Computed values

* oxygen vacancy with added fluorine near the interface between GeO2 and (001) germanium, 0.4 Å deep in a-GeO2, measured from interface 1: r2SCAN meta-GGA (remark: one site in one model; a metastable level in HSE06; the same calculation in HSE06 missed its lab check) trap energy ET − EV for the +1/0 transition, referenced to the Ge valence band 0.24 eV